First-principles data

| crystal | space group | case | theory | ²⁷Al nuclear quadrupole coupling constant (NQCC) [MHz] | Voronoi atomic spin population ρ [electrons] |
|---|---|---|---|---|---|
| alpha-aluminium oxide | R-3c | complex of fluorine on the oxygen site and zirconium on the aluminum site, charge +1, spin 1/2, about C1 symmetry, nucleus: Al with 6 O at 1.84 to 2.00 Å, 3.56 Å from the atom with the most spin | PBEsol on HSE06 geometries | -4.97 | 0.005 |
| wurtzite AlN | P63mc | Zn on Al's site next to Zr on Al's site, charge -1, spin 1/2, about Cs symmetry, nucleus: Al with 4 N at 1.87 to 1.88 Å, 2.95 Å from the atom with the most spin, mean of 2 alike | PBEsol on HSE06 geometries | 2.64 | 0.021 |